Calculated properties

We ran r²SCAN on HSE06 geometries on a vacant C site paired with a vanadium-on-Si substitution in 4H-SiC in No. 186 (4H polytype, charge 0, spin 1/2, on the hexagonal site of C and the hexagonal site of Si, about Cs symmetry, nucleus: Si with 3 C at 1.86 to 1.90 Å, 2.79 Å from the atom with the most spin, mean of 2 alike) (remark: the isotropic part lacks core polarization) and found that its isotropic ²⁹Si hyperfine coupling a is 6.81 MHz and its axial ²⁹Si hyperfine coupling b (A∥ = a + 2b) is -4.25 MHz.

We ran DD-PBE0 on HSE06 geometries on Se on Si's site next to interstitial F in diamond cubic Si in Fd-3m (charge 0, spin 1/2, about Cs symmetry, nucleus: Si with 3 Si at 2.34 Å and 1 Se at 2.41 Å, 4.15 Å from the atom with the most spin) (remark: probably depends on the cell's size; sensitive to the k-mesh; the isotropic part lacks core polarization) and found that its isotropic ²⁹Si hyperfine coupling a is -3.38 MHz and its axial ²⁹Si hyperfine coupling b (A∥ = a + 2b) is -6.11 MHz.

When a Si antisite on the N site paired with an Al-on-Si substitution in β-Si3N4 (charge +1, spin 1/2, on the N site with 3 Si at a mean 1.73 Å, about C1 symmetry, nucleus: Si with 4 N at 1.71 to 1.76 Å, 4.13 Å from the atom with the most spin) is calculated with PBEsol on HSE06 geometries (remark: this charge is never the stable one; the isotropic part lacks core polarization), the isotropic ²⁹Si hyperfine coupling a is -16.1 MHz and the axial ²⁹Si hyperfine coupling b (A∥ = a + 2b) is -1.60 MHz.